First-principles data

Task: estimate the r²SCAN result for LaTiO3F (space group Cmc21).
Answer: volumetric mass density 5.51 g cm⁻³, decomposition energy (negative if stable) 42 meV/atom and cohesive energy 6.74 eV per atom